ScBC (P63/mmc, No. 194) was studied in r2SCAN, where its r2SCAN product of volumetric thermal expansion coefficient and isothermal bulk modulus at room temperature equals 3.86 MPa/K.
Within r2SCAN+rVV10, NaOH (Pbcm, No. 57) is found to have a r2SCAN product of volumetric thermal expansion coefficient and isothermal bulk modulus at room temperature of 4.92 MPa/K.
β-Ca3N2 was studied in r2SCAN, where its r2SCAN product of volumetric thermal expansion coefficient and isothermal bulk modulus at room temperature equals 2.16 MPa/K.
RuOsIr2 (R-3, No. 148) was studied in r2SCAN, where its r2SCAN product of volumetric thermal expansion coefficient and isothermal bulk modulus at room temperature equals 7.29 MPa/K.
Ag2Te (P212121, No. 19) was studied in r2SCAN+rVV10, where its r2SCAN product of volumetric thermal expansion coefficient and isothermal bulk modulus at room temperature equals 3.38 MPa/K.
elpasolite Cs2NaScF6 was studied in r2SCAN, where its r2SCAN product of volumetric thermal expansion coefficient and isothermal bulk modulus at room temperature equals 3.51 MPa/K.
Within r2SCAN+rVV10, HgPtCl6 (R-3) is found to have a r2SCAN product of volumetric thermal expansion coefficient and isothermal bulk modulus at room temperature of 1.92 MPa/K.
Within r2SCAN+rVV10, Cs2GeF6 (Fm-3m, No. 225) is found to have a r2SCAN product of volumetric thermal expansion coefficient and isothermal bulk modulus at room temperature of 2.61 MPa/K.